{"formula": "CsCdAs", "case": "(100)-cut slab, ~9 Å thick, indexed on the ordered crystal's axes, outermost As replaced by Bi", "xc": "HISS", "valence band maximum below the vacuum level [eV]": 3.10}